Within DFT-PBEsol, the band of the torsion of OH bonded to Si (one mode per cell) at the reacting site before the step O-HfCl(OH)2* + H2O → O-Hf(OH)3* + HCl (earlier: HfCl4 binds at O-H and loses Cl as HCl, then H2O replaces the grafted group's Cl with OH, releasing HCl (twice)) on hydroxylated (101) face of α-cristobalite SiO₂ with 4.9 OH nm⁻² present as single silanols (1.6 nm² surface cell) (remark: not checked against measurements) is found to have an infrared intensity (per cell, field normal to the surface) of 12 km/mol.
Within BEEF-vdW on rev-vdW-DF2 geometries, an ordered monolayer of the thiol C6H6S (R-SH → RS* + H*, R = phenyl, H* on a surface anion) on bare rutile GeO2(110) (remark: this kind of calculation missed its lab check; sensitive to the slab's thickness; at one density or more, not every molecule is bonded to the surface; at one density or more, protons moved, so the layer isn't quite the equation's product) is found to have a packing density with the lowest energy per molecule (out of 2.8, 3.74 and 4.2) of 2.80 molecules/nm².